TiSnPtSe6 (space group P312) was studied in DFT (r2SCAN) (remark: doubtful: it includes the strain energy of another functional's geometry), where its enthalpy of formation equals -0.66 eV atom⁻¹. rhombohedral In$_{2}$B$_{5}$N$_{6}$P (space group R3m) was studied in hybrid DFT (HSE06), where its V/N equals 9.2 Å^3/atom.